Computed values

CaAu2 in Imma by r2SCAN + SOC + Boltzmann transport (remark: the same calculation in r2SCAN missed its lab check) -> electron mean free path at 295 K, as ρλ over the phonon-limited resistivity (along a) 12.6 nm, electron mean free path at 295 K, as ρλ over the phonon-limited resistivity (along b) 11.9 nm, electron mean free path at 295 K, as ρλ over the phonon-limited resistivity (along c) 11.9 nm, current-weighted electron mean free path at 295 K (along a) 13.3 nm, current-weighted electron mean free path at 295 K (along b) 12.8 nm, current-weighted electron mean free path at 295 K (along c) 12.3 nm
β-Si3N4, (Mg_Si–P_Si) defect complex, lowest formation energy configuration for each q by DFT-r2SCAN (remark: the supercell may bias an open shell's anisotropy; not checked against measurements) -> slope of the formation energy with tensile biaxial strain in the (001) plane (charge 0) -160 meV/%, slope of the formation energy with tensile strain under uniaxial stress along [100] (charge 0, minimum over orientations) -76 meV/%, slope of the formation energy with tensile strain under uniaxial stress along [100] (charge 0, maximum over orientations) -15 meV/%
amorphous In-Ga-Zn oxide (In:Ga:Zn = 3:2:1), In atom (bonded to 5 O; 3.11 Å from the defect) at interstitial H (charge -1; as a hydroxyl; nearest metals Ga at 2.5 Å, In at 2.6 Å, Zn at 2.6 Å, Zn at 3.0 Å and In at 3.1 Å) by HSE06 on r2SCAN geometries (remark: such values missed their lab check, which had only other elements; a learned potential made the glass; it may ionize in a larger cell; metals trap two of the electrons, and in HSE06 such forms are almost never as stable as charge +1; includes a lasting rearrangement of the glass) -> quadrupole coupling C_Q of ¹¹⁵In -185 MHz
rutile TiO2 in P42/mnm, point defect Ru_Ti, charge +3, spin 1/2, about Cs symmetry, nucleus: Ru with 6 O at 1.74 to 2.13 Å, part of the defect and with the most spin by PBEsol on HSE06 geometries (remark: transition-metal guests' couplings missed their lab check; the orbital term is left out, and may be large) -> isotropic ¹⁰¹Ru hyperfine coupling a 42.8 MHz, axial ¹⁰¹Ru hyperfine coupling b (A∥ = a + 2b) 29.6 MHz
single silicon vacancy near the boundary between SiO2 and (110) Si0.75Ge0.25 epitaxially strained to Si, 8.7 Å into the Si0.75Ge0.25 from interface 1, site bonded to 4 Si by DFT-HSE06 (remark: one site in one model; one charge is only metastable; a nearby site is lower; a lower state of another sort isn't counted; not converged with the cell's size; this method missed its lab check) -> transition level above valence band of Si0.75Ge0.25 (+2/+1) -0.35 eV, transition level below conduction band of Si0.75Ge0.25 (+2/+1) 1.24 eV, transition level above valence band of amorphous SiO2 (+2/+1) 3.48 eV, transition level below conduction band of amorphous SiO2 (+2/+1) 3.99 eV, transition level above valence band of Si0.75Ge0.25 (+1/0) -0.25 eV, transition level below conduction band of Si0.75Ge0.25 (+1/0) 1.15 eV
fluorinated rutile SnO2(110), with 9.3 F per nm², reaction Sn* + 4 F* + Htfac(g) → Sn vacancy + SnF3(tfac)(g) + HF(g) (tfac = trifluoroacetylacetonate) at a top Sn atom (originally bonded to 5 O and 1 F), 1.29 nm² cell by RPBE//r2SCAN+rVV10 (remark: r2SCAN+rVV10 missed its lab check on which materials etch; sensitive to the slab's thickness) -> overall reaction energy per atom removed 2.71 eV
unmodified TiC (100) surface, ordered monolayer of the thiol C12H26S (R-SH → RS* + ½ H2, R = dodecyl), 5.36 × 10¹⁴ molecules/cm², 1 per cell by r2SCAN+rVV10 on rev-vdW-DF2 geometries (remark: not checked against measurements) -> reaction energy per molecule (from the uncoated surface and the gas, negative if favourable) -1.60 eV, work function of the uncoated surface 4.54 eV
amorphous In-Ga-Zn oxide (In:Ga:Zn = 5:1:3), O atom (bonded to 3 In and 1 Zn at 2.12 to 2.19 Å), defect-free, quenched sample 5 by LAK on r2SCAN geometries (remark: such values missed their lab check; a learned potential made the glass) -> quadrupole coupling C_Q of ¹⁷O 2.02 MHz
Ta in Im-3m, P migration by the interstitial mechanism, under 1 bar each of PH3 and H2, as if the solution stayed dilute and no compound formed by r2SCAN+rVV10 + harmonic transition-state theory on rescaled r2SCAN geometries and vibrations (remark: not checked against measurements; beyond the dilute limit, so only a formal value) -> log10 of the permeability in atoms/(m s) (100 °C) 11.2, log10 of the permeability in atoms/(m s) (400 °C) 16.7, log10 of the permeability in atoms/(m s) (800 °C) 19.4
isolated Zr adatom on θ-TaN (0001) whose next N sites are all taken by NH by rev-vdW-DF2 (remark: the same calculation in r2SCAN+rVV10 missed its lab check on metal adatoms; it has partly or wholly broken a bond of the surface; an idealized termination) -> adsorption energy from the free atom (negative if bound) -7.615 eV
AlSb in F-43m, substitutional Ga on the Al site at the Al-core 30° Shockley partial, Burgers vector 1/6⟨112⟩, line along ⟨110⟩, glide plane (111), core structure: glide set, with its core atoms paired along the line, one defect per 17.5 Å of line by HSE06 on r2SCAN geometries (remark: the same calculation in r2SCAN missed its lab check in Si) -> binding energy to the dislocation (positive if they attract, Fermi level 0.28 eV above the valence band) 0.18 eV, binding energy to the dislocation (positive if they attract, Fermi level 1.35 eV above the valence band) 0.18 eV
amorphous ternary oxide containing indium and gallium in a mole ratio of 1 to 5, O atom (bonded to 2 In and 1 Ga; 2.76 Å from the defect) at an O vacancy holding one H (charge -1; as H on metal; the missing O was bonded to 3 Ga; nearest metals Ga at 1.7 Å, Ga at 1.8 Å, Ga at 2.2 Å, In at 3.2 Å and Ga at 3.4 Å) by DFT-r2SCAN (remark: not checked against measurements; a learned potential made the glass; metals trap two of the electrons, and in HSE06 such forms are almost never as stable as charge +1; without the cell's charged background, about 0.2 eV higher per unit of positive charge; with the core hole its sign may differ) -> initial-state O 1s binding-energy shift (relative to its element's mean in the defect-free film) -0.33 eV, initial-state O 1s binding-energy shift (relative to the same atom without the defect) 0.21 eV